{"formula": "β-Ge3N4", "sg": "P6_3/m", "case": "germanium-site gallium (Ga_Ge), substitution level 1/12", "xc": "PBE+D3", "remark": "doubtful: it includes the strain energy of another functional's geometry", "substitution energy [eV]": 0.95}
{"formula": "ordered Si0.5Ge0.25Sn0.25", "sg": "R3m", "case": "(11-20) surface, hydrogen-terminated film, 4.1 Å thick", "xc": "HSE06 hybrid DFT", "electron affinity [eV]": 2.65}
{"formula": "CrN", "sg": "I4/mmm", "case": "nitrogen-site oxygen (O_N), substitution level 1/16", "xc": "vdW-DF", "net spin moment of the cell [μB]": 0.103, "largest spin moment on one atom [μB]": 2.248}
{"formula": "Sn8Ge4PbSi3", "sg": "P3m1", "xc": "PET-OMAD-S (machine-learned potential)", "highest zone-centre vibration of the computed cell [cm⁻¹]": 312.0, "energy of mixing from Sn2GeSi and Sn2GePb in the P3m1 structure [meV/atom]": -2.142}